Simulation summary

tantalum hemicarbide (space group No. 164), Ir diffusing by the vacancy mechanism, substitutional on the Ta site, paired with V_Ta by r²SCAN (remark: not checked against measurements; the host rearranges differently round the pair and the lone vacancy) => solute–vacancy binding energy (positive = attractive) 0.69 eV
Ta2AlC (space group P63/mmc), Re migration by the vacancy mechanism, on Al's site, paired with a vacancy of Al by r²SCAN (remark: not checked against measurements) => solute–vacancy binding energy (positive = attractive) 0.06 eV
Ru₂Al₃ (space group No. 139), Ca diffusing by the vacancy mechanism, substitutional on the Ru site, paired with V_Ru by PBEsol on r2SCAN geometries (remark: not checked against measurements) => solute–vacancy binding energy (positive = attractive) 1.31 eV
copper dialuminide (space group No. 140), Ir diffusing by the vacancy mechanism, initial configuration Ir on Al site plus V(Al), ground-state pair has Ir shifted to the Cu site by r²SCAN (remark: not checked against measurements; a lower, disordered structure isn't counted; the host rearranges differently round the pair and the lone vacancy) => solute–vacancy binding energy (positive = attractive) 0.26 eV
TiTaN₂ (space group No. 141), Mn diffusing by the vacancy mechanism, alloy with ordered site occupancy, diffusing atom at a N lattice site, forming a pair with a missing N atom by PBEsol on r2SCAN geometries (remark: not checked against measurements) => solute–vacancy binding energy (positive = attractive) 0.55 eV
dititanium nitride (space group No. 136), Fe diffusing by the vacancy mechanism, substitutional on the Ti site, paired with V_Ti by r²SCAN (remark: not checked against measurements) => solute–vacancy binding energy (positive = attractive) 0.37 eV
Ti₂CN (space group No. 141), Zn diffusing by the vacancy mechanism, alloy with ordered site occupancy, diffusing atom at a Ti lattice site, forming a pair with a missing Ti atom by RPBE on r2SCAN geometries (remark: not checked against measurements) => solute–vacancy binding energy (positive = attractive) -0.06 eV
rhodium silicide (space group No. 62), Re diffusing by the vacancy mechanism, Rh-substitutional, in a pair with V_Rh, axes chosen so that c > a > b by PBEsol on r2SCAN geometries (remark: not checked against measurements) => solute–vacancy binding energy (positive = attractive) 0.23 eV